orthorhombic In₂PSb in #26; PET-OMat-S (machine-learned potential); elastic Debye temperature θ_D: 225.7 K